## Al(acac)Cl2 on the Al-terminated Ni2Al3(10-11) surface, acac: acetylacetonate
r2SCAN+rVV10//rev-vdW-DF2 results
remark: the same calculation in rev-vdW-DF2 missed its lab check on binding energies
free energy of adsorption with harmonic vibrational contributions at 200 °C and 10 Pa: -1.56 eV
free energy of adsorption with harmonic vibrational contributions at 300 °C and 10 Pa: -1.24 eV
free energy of adsorption with harmonic vibrational contributions at 400 °C and 10 Pa: -0.93 eV

## WOCl2(OH)3²⁻ ion in water solution, octahedral, doublet
B3LYP-D4/C-PCM with no outer waters results
highest harmonic vibrational frequency: 3835 cm^-1

## diffusion of the interstitial H along the coincidence interface of Si-terminated CoSi2(111) with N-terminated wurtzite AlN(000-1), matched at 9:13 surface cells, rotated by 13.9°, AlN strained by 0.7% and 0.7%
RPBE results
remark: the same calculation in r2SCAN missed its lab check; an idealized interface
migration energy barrier in the [-101] direction: 0.81 eV
migration energy barrier in the [1-21] direction: 0.81 eV
migration barrier along the easiest direction, referenced to bulk: 0.60 eV
migration barrier in the easiest direction minus the bulk's, plus the segregation energy: -0.26 eV

## the reaction Rh(CH2CHCHCH2)* + O* → Rh* + CH2CHCH(CH2)O* on Rh(100)
harmonic transition-state theory on r2SCAN+rVV10//rev-vdW-DF2 results
remark: the same calculation in rev-vdW-DF2 missed its lab check on barriers; an earlier saddle may be higher
lg(kf/s⁻¹) at 200 °C, site-normalised, unit coverages: -7.9
lg(kf/s⁻¹) at 300 °C, site-normalised, unit coverages: -4.4
lg(kf/s⁻¹) at 400 °C, site-normalised, unit coverages: -2.0
log10 of the reverse rate constant in s⁻¹ at 300 °C, per site at unit coverages: 3.5

## a-Ga-Zn-O (cation ratio Ga:Zn = 2:1), O atom (neighbours Ga at 1.86 Å (which has 4 O), Ga at 1.88 Å (4 O), Zn at 1.95 Å (4 O); 2.94 Å from the defect) at an O vacancy (charge +2; the missing O was bonded to 2 Ga and 1 Zn; nearest metals Ga at 2.3 Å, Ga at 2.5 Å, Ga at 2.6 Å, Zn at 3.1 Å and Ga at 3.4 Å)
LAK on r2SCAN geometries results
remark: such values missed their lab check; a learned potential made the glass
¹⁷O NMR quadrupolar coupling parameter C_Q: 5.14 MHz
quadrupolar asymmetry parameter ηQ: 0.38

## single zirconium solute atom on a substitutional site 3.0 Å below the (100) surface of molybdenum
rev-vdW-DF2 results
remark: this method missed its lab check on pure metals
substitution energy of Zr for Mo relative to bulk Zr and bulk Mo: -0.24 eV
energy of segregation from the corresponding site 4.6 Å deep to this site (negative if favorable): -0.39 eV

## gallium nitride (GaN), Ca–Al defect pair (Ca(Ga)–Al(Ga)), charge 0, spin 1/2, about C1 symmetry, nucleus: Al with 4 N at 1.84 to 1.91 Å, part of the defect, 5.34 Å from the atom with the most spin
DD-PBE0 on HSE06 geometries results
e²qQ/h of ²⁷Al: -3.79 MHz
spin-up minus spin-down electron count in the atom's Voronoi cell: 0.000 electrons

## saddle point for S diffusing into stepped Ir(211), 1.4 S atoms/nm², between its most stable site up to 2.15 Å deep and that 2.15 to 4.3 Å deep
rev-vdW-DF2 results
remark: the saddle leads to a state with a displaced host atom
h_S above the clean-surface top atomic plane: -3.52 Å
distance from the sulfur atom to its nearest iridium neighbor: 2.16 Å
net charge on sulfur (Bader partitioning): -0.15 e

## TiO2(101) (anatase, clean surface), ordered monolayer of the thiol C6HF5S (R-SH → RS* + H*, R = pentafluorophenyl, H* on a surface anion), 2.07 molecules per nm², 2 per cell
rev-vdW-DF2 results
mean number of surface anchoring bonds: 2 per molecule
mean d(S_mol–Ti_surf): 2.46 Å
mean d(F_mol–Ti_surf): 2.55 Å

## amorphous InGaZnO_x (In/Ga/Zn molar ratio 1/4/1), O atom (bonded to 3 Ga at 1.83 to 1.90 Å), defect-free, quenched sample 4
r2SCAN meta-GGA results
remark: such values missed their lab check; a learned potential made the glass
¹⁷O NMR quadrupolar coupling parameter C_Q: 5.83 MHz
quadrupolar asymmetry parameter ηQ: 0.37

## the reaction Hf(MeCp)2(NH2)* → Hf(MeCp)(NH2)* + (MeCp)* on Hf/N-terminated HfN(100)
r2SCAN+rVV10//rev-vdW-DF2 results
remark: this method puts whole depositions too far uphill
ΔE of reaction with adsorbates at infinite separation: -0.58 eV

## polar orthorhombic (Pca21) ZrO2 with Sr on 3.12% of the cation sites, compensating vacancies on 1.56% of the O sites and uncompensated vacancies on 3.12% of the O sites, stress-free, one quasi-random Zr31SrO61 cell, single domain, axis 1 the long one and 3 along the polarization as counted from fluorite
GGA-PBEsol results
remark: not checked against measurements
elastic modulus C11: 334 GPa
elastic modulus C22: 340 GPa
elastic modulus C33: 331 GPa
elastic modulus C23: 118 GPa
elastic modulus C13: 112 GPa
elastic modulus C12: 137 GPa